First-principles data

hybrid DFT (HSE06) predicts that a Si dangling bond (backed by three Si, a model of the Pb1 centre) with Sb in place of the Si near the interface of SiO2 on (001) silicon (distance from interface 2 into the Si: 0.7 Å) (remark: one site in one model; not checked against measurements) has a passivation reaction energy (negative if exothermic) exchanging atoms with rhombohedral Sb and Si (Fermi level at mid-gap of Si) of -1.05 eV.
PBEsol on rescaled r2SCAN geometries gives a single F atom inserted into amorphous Ti35Al15N50 (in one cell, at the most stable site, with nearby atoms Al 1.81, Ti 2.05, N 2.52 Å away, without zero-point energy) (remark: not checked against measurements; a most stable site has a host atom moved to another place, and a lower one may have been missed; a learned potential made the glass) a solution energy Es per dissolved atom at the energetically preferred site, from F2 gas of -4.48 eV.
HSE06-D3(BJ)//r2SCAN+rVV10 gives the reaction Zr* + 4 F* + 4 HBr(g) → Zr vacancy + ZrBr4(g) + 4 HF(g) at a top Zr atom (originally bonded to 6 F) on β-ZrF4(100) surface (1.54 nm² slab cell) (remark: r2SCAN+rVV10 missed its lab check on which materials etch) an energy of the overall reaction per atom removed of 3.50 eV.
B2GP-PLYP-D3(BJ)//ωB97X-D3(BJ) gives cleavage of the GeH2–CO bond in gas-phase GeH2(CO) (remark: not checked against measurements) a bond strength (BDE, 0 K) of 0.73 eV.
r2SCAN+rVV10 predicts that the reaction GeH4(g) → GeH3* + H* (dissociative adsorption) at the two atoms of one dimer (bare Si and bare Si) on 2×1-reconstructed clean Si(001) surface at +3.0% biaxial in-plane strain (in-plane supercell area 2.51 nm²) (remark: not checked against measurements) has a pre-reaction adsorption energy, negative when bound of -0.47 eV and a reaction energy from separated reactants to product of -2.43 eV.
rev-vdW-DF2 gives the reaction COH* → OH* + C* on N-terminated ε-TaN(10-11) (remark: this method missed its lab check) a forward activation barrier from the adsorbed reactant of 0.72 eV.
DFT (r2SCAN) gives Pt5TlP (space group P4/mmm) (r2SCAN-relaxed structure) an areal ballistic conductance for transport normal to the (001) plane of 0.303 ×10¹⁵ S/m², an areal ballistic conductance for transport normal to the (100) plane of 0.235 ×10¹⁵ S/m², an areal ballistic conductance for transport normal to the (110) plane of 0.256 ×10¹⁵ S/m², an areal ballistic conductance for transport normal to the (101) plane of 0.281 ×10¹⁵ S/m² and an areal ballistic conductance for transport normal to the (111) plane of 0.279 ×10¹⁵ S/m².
rev-vdW-DF2//r2SCAN+rVV10 predicts that the reaction [C4H10O3P]* + Mo(cht)(CO)3 → [C4H10O3P]Mo(cht)(CO)2* + CO (Mo(cht)(CO)3 = tricarbonyl(cycloheptatriene)molybdenum) at a full inhibitor layer of butylphosphonic acid (bound by BuPO3H2 + OH* → PC4H10O3* + H2O; 3.4 per nm²), less one molecule per cell, on a-SiO2 with a surface OH coverage of 4.1 per nm² (in-plane cell area 1.45 nm²) (remark: not checked against measurements; one patch of a glass that a learned potential made; the slab has a lower form) has a reaction energy to the adsorbed products, relative to the separated reactants of 0.47 eV.
r2SCAN + Boltzmann transport with a constant mean free path predicts that C14 Laves phase CsNa2 (r2SCAN-relaxed structure) (remark: not checked against measurements) has a [ρ(B) − ρ(0)]/ρ(0) (orbital, B ⊥ J, mean of three axes, Bλ = 100 T nm) of 3.0 %, a [ρ(B) − ρ(0)]/ρ(0) (orbital, B ⊥ J, mean of three axes, Bλ = 1000 T nm) of 70 %, an orbital LMR at B × MFP = 100 T nm (mean of three axes) of 0.82 % and an orbital LMR at B × MFP = 1000 T nm (mean of three axes) of 10 %.
DLPNO-CCSD(T)/CBS//B3LYP-D4 plus ωB97M-V/SMD solvation with no outer waters and a literature proton hydration energy predicts that the reaction [WO2F3(H2O)]⁻(aq) ⇌ [WO2F3(OH)]²⁻(aq) + H⁺(aq) (remark: the same calculation in ωB97M-V/SMD missed its lab check; the method's mean absolute error on like measurements is 4.4 log units) has a pKa value at 25 °C of 9.7.
RPBE//r2SCAN+rVV10 gives the reaction Al* + 3 F* + 3 SiI4(g) → Al vacancy + AlI3(g) + 3 SiFI3(g) at a top Al atom (originally bonded to 2 O and 2 F) on a-Al2O3 surface, F surface density 7.2 nm⁻² (1.11 nm² slab cell) (remark: r2SCAN+rVV10 missed its lab check on which materials etch; one patch of a glass that a learned potential made; the surface is metastable, as it has a lower form) an energy of the overall reaction per atom removed of 1.13 eV.
r2SCAN+rVV10 predicts that one Cl2 molecule in organosilicate glass (SiCOH) with CH3/Si = 2/3 (Si27C18O45H54 model) (most stable location in one simulation box, center-to-nearest-atom distance in undisturbed glass: 2.29 Å, shortest contact: Cl···O 2.71 Å) (remark: not checked against measurements; the glass is a bond-switching model; for the intact gas, which may also react with the glass) has a solution energy (relative to the free gas, negative if bound) of -0.49 eV and a zero-point energy correction to the solution energy of 0.02 eV.
r2SCAN ΔSCF gives the metal atom (of those within 4 Å) whose 1s level changes most at interstitial H (charge +1) in amorphous mixed oxide of indium, gallium and zinc in the atomic proportions 3:1:1 (remark: not checked against measurements; a learned potential made the glass; some sites include a lasting rearrangement of the glass) an In 3d binding energy shift scatter (1σ, 11 sites where the selected atom is In) of 0.17 eV.
harmonic transition-state theory on RPBE//rev-vdW-DF2 gives the reaction Ti(CH3NCH2)(N(CH3)2)* → Ti(N(CH3)2)* + CH3NCH2* on Si-terminated TiSi(210) (axes b < c < a) (remark: the saddle has no imaginary mode on a rigid slab) a log10 k_fwd (s⁻¹) at 200 °C of -0.5, a log10 k_fwd (s⁻¹) at 300 °C of 1.9, a log10 k_fwd (s⁻¹) at 400 °C of 3.5 and a log10 of the reverse rate constant in s⁻¹ at 300 °C, per site at unit coverages of 11.8.
transition-state theory with Eckart tunneling on PBE0-D3(BJ)//ωB97X-D3(BJ) gives the gas-phase reaction Hf(CH3O)(MeCp)2(CH3) + cyclo[NHSiH2NHSiH2] → Hf(cyclo[NSiH2NHSiH2])(CH3O)(MeCp)(CH3) + MeCpH (second reactant: a molecular model of a silazane ring of two Si; surface modeled: silicon nitride; MeCpH: 1-methylcyclopentadiene) (remark: not checked against measurements; a structure keeps a stray imaginary mode) a log10 rate constant (cm3 molecule-1 s-1, 100 °C, high-P limit) of -28.5, a log10 rate constant (cm3 molecule-1 s-1, 200 °C, high-P limit) of -25.9, a log10 rate constant (cm3 molecule-1 s-1, 300 °C, high-P limit) of -24.1 and a log10 rate constant (cm3 molecule-1 s-1, 400 °C, high-P limit) of -22.8.
RPBE predicts that a single Ir adatom on TiN(111), with a full layer of NH in the places of the next N (unreacted with the surface) (remark: the same calculation in r2SCAN+rVV10 missed its lab check; rests on an intact structure that is metastable against reacting with the surface; an idealized termination) has an energy required to remove the adatom from the surface to vacuum as a free atom of 2.36 eV.